First-principles data

| crystal | symmetry | system | theory | remark | activation energy of Br's diffusion with 2% of its sites empty, in dynamics under a universal potential [eV] |
|---|---|---|---|---|---|
| β-SrBr2 | Fm-3m | element: Br, temperature: 600, vacancies: 2 | PET-MAD, by classical dynamics | from a line fitted to a curved Arrhenius plot | 0.47 |